intermetallic ZrNi2In3 (P6/mmm); PBEsol; cell volume per atom 18 Å3/atom
Cd5S4Se (I4/m); PBEsol; cell volume per atom 20 Å3/atom
magnesium indium tin oxide (MgIn2SnO6) (P-6m2); PBEsol; cell volume per atom 13 Å3/atom
intermetallic NiPd3InSn (P3m1); PBEsol; cell volume per atom 16 Å3/atom
Zr4Se2TeS5 (Cm); rVV10; cell volume per atom 25 Å3/atom
intermetallic Zr5TaRu8Ga2 (P2/m); PBEsol; cell volume per atom 16 Å3/atom
yttrium scandium indium nitride (YSc2InN) (P4/mmm), biaxially strained by -1.5% in the (100) plane; PBEsol; cell volume per atom 18 Å3/atom
zirconium titanium sulfide (ZrTi2S) (Cmcm); r²SCAN+SOC; cell volume per atom 16 Å3/atom